Simulation summary

Crystal & Case & Functional & Remark & Transition-state energy relative to that on the clean surface, both referenced to the gas phase [eV] \\
\hline
the reaction Ru(Me-amd)2(CO)2* → Ru(Me-amd)2(CO)* + CO* on Ru(0001) precovered with 1.3 Me-amd per nm² & 1.59 nm² cell, Me-amd: N,N'-dimethylacetamidinate & optB88-vdW//rev-vdW-DF2 & the same calculation in rev-vdW-DF2 missed its lab check on clean surfaces' barriers; the search may have missed a lower arrangement of the layer; the clean surface was searched harder than the layer & 0.20 \\
H loss from SiH$_4$* to give SiH$_3$* and H* on the Si-terminated (10$\bar{1}$2) facet of NbSi$_2$ already carrying 13.7 Si adatoms per nm² & 1.53 nm² cell & RPBE//rev-vdW-DF2 & the layer has a lower arrangement that the search missed; it binds differently on the clean surface & 1.12 \\
the reaction Rh(C2H4)2(acac)* → Rh(CH3C(O)CHC(CH2)O)(C2H4)2* + H* on Rh(211) precovered with 11.2 H per nm² & 1.78 nm² cell, acac: acetylacetonate & optB88-vdW//rev-vdW-DF2 & the same calculation in rev-vdW-DF2 missed its lab check on clean surfaces' barriers; it binds differently on the clean surface & 0.83 \\
SiH(CH$_3$)$_3$(a) → Si(CH$_3$)$_3$(a) + H(a) on the Mo(110) surface with a preadsorbed chlorine density of 8.0 atoms/nm² & 1.12 nm² cell & r2SCAN+rVV10//rev-vdW-DF2 & the same calculation in rev-vdW-DF2 missed its lab check on clean surfaces' barriers; the layer rearranges into a higher form than its reference, and a lower one may exist; the clean surface's value is doubtful & 0.59 \\
reaction Al(N(CH3)2)3* → Al(N(CH3)2)2* + N(CH3)2* on Al/Ni-terminated NiAl(110) precovered with 4.3 N(CH3)2 per nm² & 1.64 nm² cell & rev-vdW-DF2 & this method missed its lab check on clean surfaces' barriers; the barrier may be far too high, as the path may not begin at the reactant's lowest pose; the saddle has no imaginary mode on a rigid slab; the layer rearranges into a higher form than its reference, and a lower one may exist; the search may have missed a lower arrangement of the layer; it binds differently on the clean surface & 3.63 \\
reaction Ni(CH2CHCH2)(Cp)* → Ni(CH2CHCH)(Cp)* + H* on Ni-terminated δ-Ni2Si(100) (axes b < a < c) precovered with 2.9 N(CH3)2 per nm² & 1.05 nm² cell & optB88-vdW//rev-vdW-DF2 & the same calculation in rev-vdW-DF2 missed its lab check on clean surfaces' barriers; the surface itself rearranges; the layer rearranges into a higher form than its reference, and a lower one may exist; it binds differently on the clean surface & 2.08 \\
reaction Ir(EtCp)(chd)* → Ir(chd)* + (EtCp)* on Ir(111) precovered with 7.4 O per nm² & 1.61 nm² cell, chd: 1,3-cyclohexadiene & optB88-vdW//rev-vdW-DF2 & the same calculation in rev-vdW-DF2 missed its lab check on clean surfaces' barriers; only an estimate, as no saddle converged; it binds differently on the clean surface; the clean surface's value is doubtful & 0.07 \\
decomposition of SiH$_3$N(CH$_3$)$_2$* to N(CH$_3$)$_2$* + SiH$_3$* on C54-structured TiSi$_2$(111) with Si termination and a precoverage of 17.6 Ti/nm² & 1.36 nm² cell & rev-vdW-DF2 & this method missed its lab check on clean surfaces' barriers; the program warned about an electronic state; the clean surface's value is doubtful & -1.84 \\
reaction Ti(CH3)Cl3* → Ti(CH3)Cl2* + Cl* on Al-terminated γ-TiAl(110) precovered with 8.8 Cl per nm² & 1.37 nm² cell & RPBE//rev-vdW-DF2 & the surface itself rearranges; counts from the reactant's rearranged layer; the top may be too high, as its layer is in a higher form than the reactant's; the search may have missed a lower arrangement of the layer; may include a further rebuilding of the surface; the layer is metastable; only an estimate, as no saddle converged; it binds differently on the clean surface & 5.64 \\
reaction Si2Cl6* → 2 SiCl3* on Si-terminated tetragonal MoSi2(112) precovered with 16.9 Si per nm² & 1.24 nm² cell & RPBE//rev-vdW-DF2 & the layer has a lower arrangement that the search missed; the surface itself rearranges; counts from the reactant's rearranged layer; a lower path, on which other bonds change too, may exist; the clean surface's value is doubtful; DFT didn't follow the whole path & 0.28 \\
Al(CH$_3$)$_2$Cl(ad) → Al(CH$_3$)$_2$(ad) + Cl(ad) on Al/Ir-terminated IrAl(110) precovered with CH$_2$CHCH$_2$ at 2.9 × 10¹⁴ cm⁻² & 1.02 nm² cell & optB88-vdW//rev-vdW-DF2 & the same calculation in rev-vdW-DF2 missed its lab check on clean surfaces' barriers; the layer rearranges into a higher form than its reference, and a lower one may exist; the clean surface's value is doubtful & 0.81 \\
SiH$_2$I$_2$* scission to SiH$_2$I* + I* on Si-terminated PtSi (011) (axis convention b < a < c) precovered by 15.8 Si nm⁻² & 1.58 nm² cell & rev-vdW-DF2 & this method missed its lab check on clean surfaces' barriers; the search may have missed a lower arrangement of the layer; it binds differently on the clean surface & 0.10 \\